Computed values

Cl2I4K2Re (I4/mmm) by AM05 → magnetization M 0.33 Bohr magnetons per atom
CoCu2Ni (I-4m2) by GGA-PBEsol → magnetization M 0.51 Bohr magnetons per atom
MnP4Rh (P2/m), (110) facet, film 9.7 angstroms in thickness by LDA → magnetization M 0.07 Bohr magnetons per atom
Fe2NiPt (Pmmm) by LDA → magnetization M 1.58 Bohr magnetons per atom